When the overall reaction W(CO)6(g) + 18 HCHO(g) → W(s) + 6 C2H6(g) + 12 CO2(g) is calculated with r²SCAN+rVV10//rev-vdW-DF2 (remark: this method missed its lab check, putting depositions too far uphill), the electronic reaction energy is -27.61 eV, the reaction free energy with each gas at 1 bar (200 °C) is -23.88 eV, the reaction free energy with each gas at 1 bar (300 °C) is -23.37 eV and the reaction free energy with each gas at 1 bar (400 °C) is -22.85 eV.
When the reaction Ru(CH3)Cp(CO)2(g) + 2 HCHO(g) → Ru(s) + 3 C2H2(g) + 4 CO(g) + 3 H2(g) is calculated with optB88-vdW//rev-vdW-DF2 (remark: this method missed its lab check, putting depositions too far uphill), the electronic reaction energy is 8.99 eV, the reaction free energy with each gas at 1 bar (200 °C) is 3.30 eV, the reaction free energy with each gas at 1 bar (300 °C) is 2.31 eV and the reaction free energy with each gas at 1 bar (400 °C) is 1.31 eV.
When the reaction MoCl4(g) + 2 SiH3Cl(g) → MoSi2(s) + 6 HCl(g) is calculated with r²SCAN+rVV10//rev-vdW-DF2 (remark: this method missed its lab check, putting depositions too far uphill), the electronic reaction energy is 0.57 eV, the reaction free energy with each gas at 1 bar (200 °C) is -1.01 eV, the reaction free energy with each gas at 1 bar (300 °C) is -1.33 eV and the reaction free energy with each gas at 1 bar (400 °C) is -1.65 eV.